First-principles data

| crystal | case | functional | outward z-displacement of S at time 8.63 fs [Å] | outward z-displacement of S at time 18.4 fs [Å] | outward z-displacement of S at time 28.12 fs [Å] | outward z-displacement of S at time 42.51 fs [Å] | outward z-displacement of S at time 60.71 fs [Å] | outward z-displacement of S at time 79.16 fs [Å] |
|---|---|---|---|---|---|---|---|---|
| clean Cu(110) + 11.2 S/nm² | recoil ejection of S from the surface, outermost surface S, 4-fold coordinated to Cu, one run after a 6.542 eV kick straight out along the normal, lateral cell area 0.72 nm², 0 K | r2SCAN molecular dynamics | 0.53 | 1.06 | 1.50 | 2.03 | 2.56 | 3.00 |